First-principles data

Task: estimate the GGA-PBEsol result for Bi(Zn) in BeZnSi2P4 in I-4 (1/5 substitution).
Answer: substitution energy E_sub 3.29 eV

Task: estimate the r²SCAN+SOC result for the Pt2CuZn (11-20) surface in R-3m (8.3 Å thick film).
Answer: vacuum work function 4.79 eV